Calculated properties

- SiMe3Cl adsorbed on hydroxylated bixbyite In2O3(111), with 3.4 bridging OH per nm², coverage 0.56 per nm², reacted: split into SiC3H9 (on O) and Cl (on In), 1 Si-Cl bond opened: r2SCAN+rVV10 (remark: not checked against measurements; other products may be lower) adsorption energy with surface reaction, referenced to the gas-phase molecule (exothermic negative) -1.96 eV
- GaMe3 adsorbed on bare Al(111), coverage 0.91 per nm², reacted: split into GaC2H6 (on Al) and CH3 (on Al), 1 Ga-C bond opened: rev-vdW-DF2 (remark: the same calculation in r2SCAN+rVV10 missed its lab check; other products may be lower) adsorption energy with surface reaction, referenced to the gas-phase molecule (exothermic negative) -0.75 eV
- SiCl$_4$ on Pt(111) with one fcc-hollow O per four surface Pt atoms in a (2×2) arrangement, coverage 0.94 per nm², reacted: split into SiCl3 (on O and Pt) and Cl (on Pt), 1 Si-Cl bond opened: rev-vdW-DF2 (remark: not checked against measurements; other products may be lower) adsorption energy with surface reaction, referenced to the gas-phase molecule (exothermic negative) -1.52 eV
- GaCl3 adsorbed on bare Ru(0001), coverage 0.99 per nm², reacted: split into GaCl (on Ru) and 2 × Cl (on Ru), 2 Ga-Cl bonds opened: r2SCAN+rVV10 (remark: this method missed its lab check; counts from the monomer, though the vapour can be largely dimers; other products may be lower) adsorption energy with surface reaction, referenced to the gas-phase molecule (exothermic negative) -4.46 eV
- Zr(NMe2)4 adsorbed on hydroxylated anatase TiO2(001), with 4.7 terminal OH per nm², coverage 0.78 per nm², reacted: ZrC8H26N4 (with H2 from the surface, on O): rev-vdW-DF2//r2SCAN+rVV10 (remark: not checked against measurements; the real surface's reconstruction is left out; other products may be lower) adsorption energy with surface reaction, referenced to the gas-phase molecule (exothermic negative) -3.33 eV
- Mg(EtCp)2 adsorbed on bare Cu(111), coverage 0.67 per nm², reacted: split into MgC7H9 (on Cu) and C7H9 (on Cu), 5 Mg-C bonds opened: vdW-DF2 (remark: the same calculation in r2SCAN+rVV10 missed its lab check; other products may be lower) adsorption energy with surface reaction, referenced to the gas-phase molecule (exothermic negative) -0.79 eV
- HF adsorbate on a clean ZrN(100) substrate, coverage 0.73 per nm², reacted: split into F (on Zr) and H (on Zr), 1 F-H bond opened: vdW-DF2 (remark: the same calculation in r2SCAN+rVV10 missed its lab check) adsorption energy with surface reaction, referenced to the gas-phase molecule (exothermic negative) -2.97 eV
- distorted cubic TaN(100), bare, with adsorbed Br$_2$, coverage 0.65 per nm², reacted: split into 2 × Br (on Ta), 1 Br-Br bond opened: vdW-DF2 (remark: the same calculation in r2SCAN+rVV10 missed its lab check; the clean slab has a lower form in this method; the thin slab distorts; the surface is metastable, as it has a lower form) adsorption energy with surface reaction, referenced to the gas-phase molecule (exothermic negative) -4.85 eV
- SiH$_2$Cl$_2$ on a clean germanium (100) surface, p(2×2) reconstruction with asymmetric (buckled) dimers, coverage 0.78 per nm², reacted: split into SiH2Cl (on Ge) and Cl (on Ge), 1 Si-Cl bond opened: ωB97M-V//r2SCAN+rVV10 (remark: the same calculation in r2SCAN+rVV10 missed its lab check; other products may be lower) adsorption energy with surface reaction, referenced to the gas-phase molecule (exothermic negative) -1.68 eV
- adsorbed PF$_5$ on alpha-cristobalite SiO$_2$(101), 4.9 single SiOH/nm², coverage 0.61 per nm², reacted: split into POHF4 (with OH from the surface, unbound) and F (on Si), 1 P-F bond opened: r2SCAN+rVV10 (remark: this method missed its lab check; other products may be lower) adsorption energy with surface reaction, referenced to the gas-phase molecule (exothermic negative) -1.12 eV
- PF5 adsorbed on hydroxylated α-Al2O3(0001), with 15.3 bridging OH per nm², coverage 0.73 per nm², reacted: split into POHF4 (with OH from the surface, unbound) and F (on Al), 1 P-F bond opened: rev-vdW-DF2//r2SCAN+rVV10 (remark: not checked against measurements; other products may be lower) adsorption energy with surface reaction, referenced to the gas-phase molecule (exothermic negative) -1.66 eV
- NF$_3$ on a clean silicon (100) surface, p(2×2) reconstruction with asymmetric (buckled) dimers, coverage 0.85 per nm², reacted: split into N (on Si) and 3 × F (on Si), 3 F-N bonds opened: r2SCAN+rVV10 (remark: this method missed its lab check; other products may be lower) adsorption energy with surface reaction, referenced to the gas-phase molecule (exothermic negative) -13.41 eV